1. cubic lithium hexaboride (LiB₆) (space group Pm3̄m): DFT (r2SCAN) formation energy -0.01 eV per atom
2. MoPt (space group P4/mmm): DFT (r2SCAN) rms electron velocity at the Fermi level 4.59 10⁵ m/s, ωp,a 3.69 eV, plasma frequency along the b axis 3.69 eV, ħω_p,c 5.47 eV
3. trigonal holmium oxysulfide (Ho₂O₂S) (space group P3̄m1), (0001) slab: DFT (r2SCAN) E_surf 1.14 J/m²
4. cubic La₄PtIn₁₂ (space group Im3̄m): DFT (r2SCAN) formation energy -0.65 eV per atom
5. tetragonal La₉In₃C₂ (space group P4/mmm): DFT (r2SCAN) volume 30.2 Å3/atom
6. orthorhombic ordered Mg₀.₇₅Zn₀.₂₅O (space group Pmn2₁), temperature: 300, mass of: Zn, mass: 24.3: Boltzmann equation in the hybrid HSE06, with Zn's mass set to 24.3 HSE06 Boltzmann-transport mean phonon thermal conductivity at 300 K with mass substitution on one element 75.79 W/mK, largest principal value of the HSE06 BTE lattice thermal conductivity tensor at 300 K after mass substitution on one element 82.36 W/mK, smallest principal value of the HSE06 BTE lattice thermal conductivity tensor at 300 K with the mass of one element artificially altered 71.74 W/mK, κL,max/κL,min at 300 K (HSE06 phonon BTE, mass of one element altered) 1.15, average isotopically pure lattice thermal conductivity at 300 K (BTE, HSE06, atomic mass of one element changed) 82.81 W/mK, phonon ⟨Γ/ω⟩ at 300 K (HSE06, BTE, modified mass for one element) 0.48 %
7. triclinic ordered GeSe₀.₂₅S₀.₇₅ (space group P1̄): DD-r²SCANH with spin-orbit coupling offset of the lowest direct gap above the band gap computed with DD-r²SCANH 0.00 eV
8. RhAuBi4 (space group P4/mmm): r²SCAN+rVV10 formation energy -0.09 eV per atom
9. Ca2ScO3 (space group Immm): linear response in r²SCAN electron-phonon coupling parameter λel-ph 0.35
10. monoclinic Li₅NbO₅ (space group C2/m): r²SCANh clamped-ion dielectric permittivity ε(∞) 3.46, lowest optical phonon frequency ω_opt(Γ) 36 cm-1, wavenumber of the highest vibrational mode at the Brillouin zone center with TO–LO splitting 837 cm-1
11. orthorhombic strontium bismuth niobate (SrBi₂Nb₂O₉) (space group Cmc2₁): r²SCAN+rVV10 maximum M2 (longitudinal acoustic mode) 14.95 10⁻¹⁵ s³/kg, largest Brillouin scattering figure of merit n⁷p²/ρv 810 10⁻⁹ m² s/kg, pressure coefficient of the mean refractive index 10.69 10⁻³ per GPa, max. stress optical coefficient (SOC) 14.72 per TPa
12. 1T-hafnium disulfide: AMSET without the carriers' screening of phonons (r²SCAN's bands fitted to HSE06's, with spin-orbit coupling) relative contribution of polar optical phonons to hole scattering in the pure crystal at 600 K 92 %, best-to-worst-axis S²σ ratio at 600 K from AMSET, at the hole concentration that maximises the best-axis S²σ 2.6, peak thermoelectric power factor (PF) for holes along the most favorable axis calculated with AMSET at 600 K 9.2 μW/(cm K²), AMSET-predicted p-type electrical conductivity at a carrier density of 10¹⁹ cm⁻³ and T = 600 K 13 S/cm, AMSET carrier mobility at a p-type doping level of 10¹⁹ cm⁻³ and T = 600 K 8 cm² V⁻¹ s⁻¹